crystal & space group & case & theory & remark & result \\
\hline
ZnHgS$_{2}$ & - & thin film exposing the (110) face, ~8 Å thick, indexed on the ordered crystal's axes, outermost S replaced by Te & r²SCAN & - & ionization potential 5.54 eV \\
AlGaNSb & #9 & neutral Va$_{Sb}$, 40-site supercell & r²SCAN & - & mean outward shift of the defect site's first shell of neighbours -0.136 Å; largest shift of a host atom 0.991 Å \\
MnFe$_{2}$ & #164 & - & LDA & - & density of states within about 0.4 eV of the Fermi level 1.464 states/eV per atom; spin polarisation near the Fermi level 24.95 %; largest spin moment on one atom 1.874 μB \\
MgScZr2 & P4mm & (110) surface, 6.7 Å film & GGA-PBEsol & - & surface energy 1.41 J/m² \\
Mo$_{2}$WTaN$_{4}$ & #5 & neutral Va$_{N}$ (next to 3 Mo, 1 Ta and 2 W), 24 atoms per supercell, pure elements as reference & HSE & doubtful: it includes the strain energy of another functional's geometry & defect formation energy 0.29 eV \\
W3MoS7Se & Pm & Br substituting for S (site 6 of 7), 1 in 28 & PET-OMat-S (machine-learned potential) & doubtful: it includes the strain energy of another functional's geometry & substitution energy 1.35 eV \\
(001)-oriented IrCaP surface & #198 & film 6.1 angstroms in thickness & HSE & doubtful: it includes the strain energy of another functional's geometry & surface energy 1.44 J/m² \\
Heusler NbCo2Al & Fm-3m & (110) surface, 6.3 Å film & SOGGA & doubtful: it includes the strain energy of another functional's geometry & surface energy 2.47 J/m² \\
Mg$_{2}$Ge$_{2}$PSb$_{3}$ & #5 & - & GGA-PBEsol & - & transverse speed of sound in a polycrystal 2.129 km/s; elastic Debye temperature 232.5 K \\
NiMoB$_{2}$ & #11 & - & LDA & - & density of states within about 0.4 eV of the Fermi level 0.311 states/eV per atom \\
In$_{2}$Pd$_{8}$La & #2 & - & PET-OMat-S (machine-learned potential) & without LO-TO splitting & top optical phonon 172 cm⁻¹ \\
NaLiB12C2 & Pm & - & HSE12s & - & computed band gap 2.18 eV \\
Ti2Pd3Ag & P4mm & Cd substituting for Ag, 1 in 4 & r²SCAN & - & lattice constant a 3.308 Å; lattice constant c 8.642 Å; mean distance from the doped site to its 10 nearest neighbours 2.838 Å; change in volume per atom 0.721 % \\
Mn1 Pt6 Y1 & P4/mmm & - & PBEsol+DMFT & - & largest lasting moment of a d shell in the paramagnet 4.086 μB; largest instantaneous moment of a d shell 4.175 μB \\
(001)-oriented GaLa$_{2}$N$_{3}$ surface & #15 & film 5.9 angstroms in thickness & LDA & doubtful: it includes the strain energy of another functional's geometry & surface energy 1.50 J/m² \\
Cu$_{3}$HgAg$_{3}$Pt & #47 & - & r²SCAN & doubtful: the cell and its end members may not have kept one structure & energy of mixing from PtHg4Cu3 and PtAg4Cu3 in the Pmmm structure -12.32 meV/atom \\